Calculated properties

When AgAuCuPSe4 (I-4, no. 82) is calculated with MACE-MPA-0 (machine-learned potential) (remark: doubtful: the cell and its end members may not have kept one structure), the enthalpy of mixing ΔH_mix from the I-4 end members Ag2CuPSe4 and Au2CuPSe4 is -4.622 meV atom⁻¹.